{"compound": "ordered ReS0.75Se1.25", "space_group": "P3m1, trigonal", "method": "HSE06+D3(BJ)", "electronic DOS in a window of about ±0.4 eV centered on the Fermi energy [states/eV per atom]": 0.510, "shear modulus (VRH average) [GPa]": 42.59, "Young's modulus (Voigt–Reuss–Hill average) [GPa]": 106.1, "elastic constant C11 [GPa]": 162.1, "elastic constant C12 [GPa]": 16.91, "elastic constant C13 [GPa]": 44.90}
{"compound": "NbCo2Al3", "space_group": "P4/mmm, tetragonal", "method": "r2SCAN", "electronic DOS in a window of about ±0.4 eV centered on the Fermi energy [states/eV per atom]": 0.496}
{"compound": "Nb2SO3", "space_group": "Pm", "method": "TM", "electronic DOS in a window of about ±0.4 eV centered on the Fermi energy [states/eV per atom]": 0.464}
{"compound": "Zr4C3P", "space_group": "Pm-3m", "method": "PBEsol", "electronic DOS in a window of about ±0.4 eV centered on the Fermi energy [states/eV per atom]": 0.242, "shear modulus (VRH average) [GPa]": 141.3, "Young's modulus (Voigt–Reuss–Hill average) [GPa]": 344.3, "frequency of the highest optical mode at Γ in the computed cell [cm-1]": 507.0, "enthalpy of mixing ΔH_mix from the Fm-3m end members ZrC and ZrP [meV per atom]": 199.7, "Poisson's ratio (Voigt–Reuss–Hill average)": 0.218}
{"compound": "AuAgIn3Sn", "space_group": "Pmm2, orthorhombic", "method": "PBEsol", "electronic DOS in a window of about ±0.4 eV centered on the Fermi energy [states/eV per atom]": 0.365, "frequency of the highest optical mode at Γ in the computed cell [cm-1]": 151.4}
{"compound": "TiWCoPt", "space_group": "Pmmm, orthorhombic", "method": "r²SCAN+rVV10", "electronic DOS in a window of about ±0.4 eV centered on the Fermi energy [states/eV per atom]": 0.800}
{"compound": "Nb4VW3Al4", "space_group": "P2/m, monoclinic", "method": "N12", "electronic DOS in a window of about ±0.4 eV centered on the Fermi energy [states/eV per atom]": 0.735, "enthalpy of mixing ΔH_mix from the Imma end members NbVAl and NbWAl [meV per atom]": -2.710}
{"compound": "ZrMoS4", "space_group": "Pmmn, orthorhombic", "system": "uniaxial strain ∥ [100]: +3.6%, transverse dimensions constant", "method": "OFR2", "electronic DOS in a window of about ±0.4 eV centered on the Fermi energy [states/eV per atom]": 0.602}
{"compound": "TiAl2", "space_group": "P63/mmc, hexagonal", "method": "r2SCAN", "remark": "doubtful: the average over energy may be far from the value at the Fermi level itself, and can even change the other way", "electronic DOS in a window of about ±0.4 eV centered on the Fermi energy [states/eV per atom]": 0.436}
{"compound": "Sc3Bi2Te", "space_group": "C2/m, monoclinic", "method": "BEEF-vdW", "electronic DOS in a window of about ±0.4 eV centered on the Fermi energy [states/eV per atom]": 0.573}
{"compound": "Co2VSi3", "space_group": "P-4m2, tetragonal", "method": "PBEsol", "electronic DOS in a window of about ±0.4 eV centered on the Fermi energy [states/eV per atom]": 0.457}
{"compound": "Ag5Co", "space_group": "P4/mmm, tetragonal", "method": "PBEsol+SOC", "electronic DOS in a window of about ±0.4 eV centered on the Fermi energy [states/eV per atom]": 0.660, "largest local magnetic moment (spin contribution) [μB]": 1.715, "magnitude of the largest atomic orbital magnetic moment [μB]": 0.138}
{"compound": "SrPdAl3", "space_group": "Fmm2", "method": "r²SCAN+SOC", "electronic DOS in a window of about ±0.4 eV centered on the Fermi energy [states/eV per atom]": 0.421}
{"compound": "BaPdZnSi", "space_group": "R3m, rhombohedral", "method": "WC", "electronic DOS in a window of about ±0.4 eV centered on the Fermi energy [states/eV per atom]": 0.528}
{"compound": "Y6Ge3Se2S", "space_group": "C2/m, monoclinic", "system": "(001) in-plane biaxial strain of -0.75%", "method": "HSE06", "electronic DOS in a window of about ±0.4 eV centered on the Fermi energy [states/eV per atom]": 0.175, "energy relative to the unstrained structure [meV per atom]": 1.252, "avg. in-plane stress (+ = tension) [GPa]": -1.046}
{"compound": "Mo6AlGe", "space_group": "Pm-3", "method": "LDA", "electronic DOS in a window of about ±0.4 eV centered on the Fermi energy [states/eV per atom]": 0.454, "shear modulus (VRH average) [GPa]": 134.8, "Young's modulus (Voigt–Reuss–Hill average) [GPa]": 344.7, "frequency of the highest optical mode at Γ in the computed cell [cm-1]": 356.1, "Poisson's ratio (Voigt–Reuss–Hill average)": 0.278, "aggregate compressional wave velocity V_P [km/s]": 6.738}